Computed values

4H-silicon carbide, Sc_Si-O_C complex, 4H host, defect with charge -1 and Cs point-group symmetry
functional: PBEsol at r2SCAN's lattice
mean distance from O to 2 Si neighbours (for the defect's O): 1.689 Å